First-principles data

Crystal, Symmetry, Theory, Remark, Mixing enthalpy with respect to P3m1 MgCdSSe and P3m1 MgZnSSe [meV/atom]
trigonal Mg3Zn2CdS3Se3, P31m, PBE, doubtful: it includes the strain energy of another functional's geometry, -4.707